Calculated properties

| formula | space group | system | theory | volume [Å³ per atom] |
|---|---|---|---|---|
| CaAg4P2 (calcium silver phosphide) | Cmmm | +1.6% (001) biaxial strain | vdW-DF-C09 | 18.3 |
| Ca2Cu2In | Immm | - | HSEsol | 22.2 |
| Hg3ZnTe4 (mercury zinc telluride) | Amm2 | under an applied pressure of 2 GPa | PET-OMat-S (machine-learned potential) | 33.3 |
| intermetallic Ti3Ir2PtAl3 | P-62m | - | BLYP | 16.2 |
| Sc3Se2S | Immm | - | GGA-PBEsol | 18.8 |
| HfNiSi (hafnium nickel silicide) | I4/mmm | - | MACE-MPA-0 (machine-learned potential) | 15.0 |
| ilmenite-type SnCdO3 | - | -1.2% (10-10) biaxial strain | r²SCAN | 12.8 |
| YHfRuIr | I4/mmm | - | HSE | 18.3 |
| Y2AuO2 (yttrium gold oxide) | I4/mmm | - | r²SCAN | 17.8 |
| CuTl2PS2 | I-4m2 | - | PET-OMat-S (machine-learned potential) | 24.7 |
| Cd2HgZnSe4 (cadmium mercury zinc selenide) | Cm | +1.6% (001) biaxial strain | GGA-PBEsol | 27.1 |
| Ba3O2S | P-3m1 | - | r²SCAN | 24.7 |
| Na2K2SSe | P4mm | - | GGA-PBEsol | 26.8 |
| Cs2TeBr4I2 | I4/mmm | - | GGA-PBEsol | 38.5 |
| Sc2AuIn | P4/mmm | - | HSE | 21.0 |
| LuAl | Pm-3m | +0.8% uniaxial strain along [001] | SevenNet-l3i5 (machine-learned potential) | 21.8 |
| intermetallic Hf2W3Mn | R-3m | - | r²SCAN | 17.1 |
| Nb4S3Se5 | P3m1 | - | r2SCAN+D3(BJ) | 21.3 |
| intermetallic PtNi2 | Cmcm | - | PET-OMat-S (machine-learned potential) | 12.5 |
| intermetallic La2PdIrGa4 | Amm2 | - | r²SCAN | 20.6 |
| intermetallic Ir3Pd | R-3m | - | LDA | 13.9 |
| Y2HfP3 (yttrium hafnium phosphide) | P-3m1 | - | AM05 | 20.1 |
| MgCd2ZnTe4 | Cm | - | MACE-MPA-0+D3(BJ) (machine-learned potential) | 33.0 |
| NbWSe4 | P2/m | - | r2SCAN+rVV10 | 21.5 |